compound & symmetry & method & permittivity at 633 nm (ε1) & permittivity at 633 nm (ε2) \\
\hline
Ga1 Ru6 Ta5 & #71 & DFT (r2SCAN) & 11 & 27 \\
Mo1 Ru3 & #59 & DFT (r2SCAN) & 1.9 & 41 \\
Ga2 N2 Nb3 Ti1 & #156 & DFT (r2SCAN) & 8.9 & 27 \\
Mo2 Rh1 Ta6 & #12 & DFT (r2SCAN) & 0.58 & 37 \\
ErNiBC & P4/nmm & DFT (r2SCAN) & 1.5 & 21 \\
Fe1 Ti2 Zr1 & #123 & DFT (r2SCAN) & -0.97 & 24 \\
Ba2 Ge3 Pd1 & #69 & DFT (r2SCAN) & 4.1 & 8.9 \\
Ag4 Ba1 Sr3 & #229 & DFT (r2SCAN) & 2.0 & 7.6 \\
La1 P2 Sb1 & #8 & DFT (r2SCAN) & 12 & 14 \\
Cu1 Se2 Y3 & #12 & DFT (r2SCAN) & -0.40 & 6.9 \\
Ca1 Ga5 & #71 & DFT (r2SCAN) & -25 & 35 \\
TiRuIrIn & F-43m & DFT (r2SCAN) & 14 & 31 \\
Ir1 Sc1 Sn1 & #194 & DFT (r2SCAN) & 3.7 & 17 \\
Hf1 Pd2 Ti1 & #123 & DFT (r2SCAN) & -9.0 & 14 \\
As3 Cu1 Ti2 & #115 & DFT (r2SCAN) & 6.4 & 20 \\
Y6TeSe3S2 & C2/m & DFT (r2SCAN) & -6.0 & 5.6 \\
As2 Ba1 Ce1 Pt2 & #164 & DFT (r2SCAN) & 3.3 & 11 \\
Ni3 Ti1 Zn2 & #123 & DFT (r2SCAN) & -5.7 & 18 \\
Ru2 Sb2 Sr1 & #139 & DFT (r2SCAN) & 3.9 & 16 \\
Cr1 Fe2 Pt1 & #123 & DFT (r2SCAN) & 4.3 & 49 \\
La5Ir2Ge5 & C2/m & DFT (r2SCAN) & 2.3 & 14 \\
CrMnCoGe & F-43m & DFT (r2SCAN) & 15 & 27 \\
Co1 Ir1 Sc1 & #74 & DFT (r2SCAN) & -3.9 & 29 \\
Au2 Cu2 Ni1 & #12 & DFT (r2SCAN) & -11 & 19 \\